DFT results

[HSEsol] tetragonal TiVGe in I4/mmm, -0.5% uniaxial strain along [100]: volume = 14.4 Å³/atom
[optB86b-vdW] orthorhombic NbW3 in Immm, at 6 GPa: volume = 16.0 Å³/atom